DFT results

| crystal | symmetry | system | functional | remark | electron effective mass m* [mₑ] | experiment |
|---|---|---|---|---|---|---|
| cubic perovskite HfO3Sr | - | - | WC | - | 0.46 | - |
| ordered YSc0.5In0.5N2 | #160 | (11-20)-plane biaxial strain: +1% | GGA-PBE | doubtful | 0.37 | - |
| GeS7SbSc3 | #156 | - | rVV10 | - | 1.43 | - |
| 3C-SiC | F-43m | +2% uniaxial strain along [110] | GGA-PBEsol | - | 0.30 | unstrained SiC (zincblende, F-43m): electron mass = 0.31 m_e |
| LaScO3 | P-3m1 | - | WC | - | 1.71 | - |
| O2Ti-B | - | -1.5% [010] uniaxial strain | vdW-DF-cx | - | 1.90 | unstrained O2Ti (anatase, I41/amd): electron mass = 1 m_e (approximate) |
| Ba3Ti2SnO9 (barium titanium tin oxide) | #65 | - | r²SCAN | doubtful | 2.18 | - |
| Ge2SSe3 | C2 | -2.4% biaxial strain in the (001) plane | GGA-PBEsol | - | 0.52 | - |
| Na2AgBi3S6 (sodium silver bismuth sulfide) | #12 | (001)-plane biaxial strain: -1% | GGA-PBE | - | 0.24 | - |
| Ba3Sn2 | P43212 | - | LDA | doubtful: the k-points may have missed a band edge, or a crossing of bands | 1.10 | - |
| ordered Sn0.1Si0.4Ge0.5 | #82 | -1% [100] uniaxial strain | r²SCAN | - | 0.26 | - |
| In5PAs4 | R3m | - | r²SCAN+D3(BJ) | doubtful: the gap is so narrow that the bands may be inverted | 0.02 | - |
| La2SSe2 | P-6m2 | - | GGA-PBE | doubtful | 0.90 | - |
| ordered Sc0.4In0.4Al0.2N | #12 | +0.75% [010] uniaxial strain | r²SCAN | - | 0.56 | - |
| h-BN | - | (0001)-plane biaxial strain: +2.4% | r²SCAN | - | 0.54 | - |
| ordered AlP0.25As0.75 | #25 | - | GGA-PBEsol | - | 0.30 | - |
| BaSnTi2O6 (barium tin titanium oxide) | #123 | - | r²SCAN | doubtful | 0.66 | - |
| As2O7Zn2 | #12 | (010)-plane biaxial strain: -1% | r²SCAN | - | 0.31 | - |
| TiSiC2 | P3m1 | -1.5% biaxial strain in the (0001) plane | optB88-vdW | doubtful | 0.95 | - |
| TlInI2 (thallium indium iodide) | #123 | - | LDA | - | 0.26 | - |
| GaAs | F-43m | on the lattice of GaP | GGA-PBEsol | - | 0.29 | unstrained GaAs (F-43m): electron mass = 0.0665 m_e (bulk) |
| ordered W0.25Mo0.75S2 | - | atomically thin sheet | GGA-PBEsol | - | 0.44 | - |
| cristobalite-type BPO4 | I-4 | -1.5% uniaxial strain along [110], other dimensions held | RPBE | - | 0.59 | - |
| Zn2GeO3 | P3m1 | - | LDA | - | 0.77 | - |
| GeO4Te | #65 | 5 GPa | PBE+SOC | - | 0.83 | - |
| AuBr (gold bromide) | #141 | - | GGA-PBE | - | 0.82 | - |
| Li2ScYS4 (lithium scandium yttrium sulfide) | #12 | - | GGA-PBE | doubtful | 0.55 | - |
| AlB7N8 | #187 | 1.5 GPa | optB88-vdW | - | 0.60 | - |
| KAgBr2 (potassium silver bromide) | #164 | with the lattice vectors of KAgCl2 | r²SCAN | - | 0.30 | - |
| ordered AlP0.5As0.5 | #160 | +3% [0001] uniaxial strain | r²SCAN+D4 | - | 0.32 | - |
| Pb2ZrHfO6 | Pmm2 | - | GGA-PBEsol | - | 0.32 | - |
| zinc-blende InP | F-43m | +2% uniaxial strain along [111], other dimensions held | PBE+D3(BJ) | - | 0.04 | unstrained InP (cubic, F-43m): electron mass = 0.08 m_e |